Simulation summary

1. amorphous InGaZnO4 (cooled at 270 K/ps), H atom (of a hydroxyl; nearest O at 0.991 and 1.71 Å; its O has Zn at 1.94 Å (which has 4 O), Ga at 2.13 Å (5 O), In at 2.39 Å (6 O)) at interstitial H (charge -1; as a hydroxyl; nearest metals Zn at 2.1 Å, Ga at 2.3 Å, Ga at 2.5 Å, In at 2.9 Å and In at 3.2 Å): DFT-r2SCAN (remark: such values missed their lab check, which had only other elements; a learned potential made the glass; metals trap two of the electrons, and in HSE06 such forms are almost never as stable as charge +1; includes a lasting rearrangement of the glass) ²H QCC (C_Q) 0.212 MHz, asymmetry parameter of the nuclear quadrupole interaction 0.12
2. amorphous In-Ga-Zn oxide (In:Ga:Zn = 4:2:3), H atom (neighbours In at 1.82 Å (which has 4 O); nearest O at 2.65 and 2.69 Å) at interstitial H (charge -1; as H on metal; nearest metals In at 1.8 Å, Ga at 2.3 Å, Ga at 2.7 Å, Zn at 2.8 Å and Zn at 3.0 Å): HSE06 on r2SCAN geometries (remark: such values missed their lab check, which had only other elements; a learned potential made the glass; usually not the lowest form at this charge) ²H QCC (C_Q) 0.047 MHz, asymmetry parameter of the nuclear quadrupole interaction 0.16
3. amorphous In-Ga-Zn oxide (In:Ga:Zn = 2:1:1), H atom (of a hydroxyl; nearest O at 0.986 and 1.89 Å; its O has Ga at 1.98 Å (which has 5 O), In at 2.32 Å (5 O), In at 2.34 Å (5 O)) at interstitial H (charge +1; as a hydroxyl; nearest metals Ga at 2.4 Å, In at 2.7 Å, In at 2.8 Å, Ga at 2.9 Å and Zn at 3.0 Å): LAK on r2SCAN geometries (remark: such values missed their lab check, which had only other elements; a learned potential made the glass) ²H QCC (C_Q) 0.232 MHz, asymmetry parameter of the nuclear quadrupole interaction 0.07
4. In-Ga-Zn oxide (amorphous, 2:2:1 metal atomic ratio), H atom (of a hydroxyl; nearest O at 1.010 and 1.49 Å; its O has Ga at 1.82 Å (which has 4 O), In at 2.13 Å (6 O)) at interstitial H (charge +1; as a hydroxyl; nearest metals Ga at 2.3 Å, Ga at 2.3 Å, Zn at 2.4 Å, Zn at 2.5 Å and In at 2.6 Å): HSE06 on r2SCAN geometries (remark: such values missed their lab check, which had only other elements; a learned potential made the glass; includes a lasting rearrangement of the glass) ²H QCC (C_Q) 0.159 MHz, asymmetry parameter of the nuclear quadrupole interaction 0.15